Simulation summary

With r2SCAN meta-GGA, we obtain for Cu at the Σ17 [001] (530) STGB in Mo (bcc) (substituted for Mo, areal solute concentration 1.15 atoms/nm²) a shortest Cu-Mo contact of 2.46 angstrom, a net atomic charge of the Cu solute from Bader analysis of -0.54 e and a normal expansion relative to the clean grain boundary of -0.04 angstrom.